[HSE06] K4SiGeP4 in I222, -1% uniaxial strain along [001]: calculated E_g = 1.85 eV
[HSE06] Y4CNO2 in I4/mmm: calculated E_g = 0.00 eV
[HSE06] Au3Zn2Al in Cmmm, at 7.5 GPa: calculated E_g = 0.00 eV
[HSE06] Ti4Zn3Hg in I4/mmm: calculated E_g = 0.00 eV
[HSE03] BaKAuF6 in C2: calculated E_g = 3.34 eV
[HSE06] InZn2 in I4/mmm: calculated E_g = 0.00 eV
[HSE06] La2Sc3P4As in Imm2, +2.4% biaxial strain in the (010) plane: calculated E_g = 0.00 eV
[r²SCAN] La2Pd2SiAs in P-6m2, at 2 GPa: calculated E_g = 0.00 eV
[HSE06] HfTi3N2 in Imma: calculated E_g = 0.00 eV
[r²SCANh] In4GeO8 in C2/m: calculated E_g = 2.52 eV
[HSE06] Sn2PtSe6 in P-31m, +1.5% biaxial strain in the (0001) plane: calculated E_g = 1.34 eV
[PBEsol] NbRh5 in Cmmm, -1.2% biaxial strain in the (001) plane: calculated E_g = 0.00 eV
[HSE06] HfWTi2C4 in R3m, on the lattice of TaWTi2C4: calculated E_g = 0.00 eV
[DD-RSH-CAM] SrCaS2 in R-3m, +1% biaxial strain in the (10-10) plane: calculated E_g = 4.05 eV
[HSE06] InAlN2 in Pmc21, -1.6% biaxial strain in the (010) plane: calculated E_g = 2.58 eV [experiment: Al0.5In0.5N (alloy, wurtzite, P63mc): optical gap = 2.56 eV (film, sputtered on sapphire, degenerate n-type 10^20-10^21 cm-3, Burstein-Moss shifted)]
[HSE06] NbIr2 in Cmcm: calculated E_g = 0.00 eV
[r²SCAN+D4] GaSiO3 in P-31m, +1.5% shear strain between [0001] and [11-20]: calculated E_g = 4.66 eV
[r²SCAN0] NaMg2Cd2P3 in R-3m: calculated E_g = 2.31 eV
[PBEsol] Zn2GeSiAs4 in I-42m: calculated E_g = 0.00 eV
[DD-r²SCANH] GaAl2BP4 in P3m1: calculated E_g = 1.59 eV
[DD-RSH-CAM] PbCd2ZnSe4 in Pm: calculated E_g = 1.56 eV
[DD-r²SCANH] Ag2Au2SnPbO4 in C2, +0.5% biaxial strain in the (001) plane: calculated E_g = 1.77 eV
[HSE06] NaPrSe2 in R-3m: calculated E_g = 0.00 eV
[HSE06] Y2O in Fddd: calculated E_g = 0.00 eV
[DD-r²SCANH] MgHg2ZnTeS3 in Cm: calculated E_g = 1.67 eV
[r²SCAN+rVV10] YSc2Ni3 in P4/mmm: calculated E_g = 0.00 eV
[MS2] Zr2CdC in P63/mmc: calculated E_g = 0.00 eV
[r²SCAN] DyCu3Ga2 in P6/mmm: calculated E_g = 0.00 eV
[HSE06+D3(BJ)] Pt4S2Se5Te in P3m1, +1% biaxial strain in the (0001) plane (remark: doubtful: it relaxed to a cell whose proportions differ from the given one's by over 8%): calculated E_g = 0.00 eV
[DSH+SOC] CsAgI2 in P4/nmm: calculated E_g = 3.58 eV
[SCAN] Hf2Nb2Al3 in P6/mmm: calculated E_g = 0.00 eV
[HSE06] MgCd2Se3 in P-3m1, on the lattice of MgCd2S3: calculated E_g = 1.09 eV